Formula, Space group, Case, Theory, Remark, Result
cubic ScIrCoIn, No. 216, "point defect Hf_Sc, substituted fraction x = 1/8", DFT (PBEsol), -, lattice constant a 6.281 Å; mean distance from the doped site to its 8 nearest neighbours 2.704 Å; change in volume per atom 0.317 %
tetragonal Li4SSe, No. 123, "point defect N_S, substituted fraction x = 1/4", MS-PBEl, -, substitution energy 4.86 eV
monoclinic NaH2I, No. 11, -, PET-MAD-S 1.6+D3(BJ) (machine-learned potential), doubtful, energy of formation -0.79 eV per atom
α-Ti3C2Si, -, "point defect Lu_Ti (6-fold site), substituted fraction x = 1/24", DFT (r2SCAN), -, density of states within about 0.4 eV of the Fermi level 0.298 states/eV per atom